DFT results

1. K4TeSe (P4/mmm), using the Rb4TeSe cell parameters: PBEsol theoretical band-gap energy 1.79 eV